We ran TASK on an O vacancy with Mg in place of Hf beside it near the interface of monoclinic HfO2(001) on amorphous SiO2 (0.2 Å into the monoclinic HfO2 from interface 1) (remark: one site in one model; a nearby site is lower; a lower state of another sort isn't counted; the same calculation in HSE06 missed its lab check) and found that its (0/-2) charge transition level above the VBM of monoclinic HfO2 is 3.65 eV.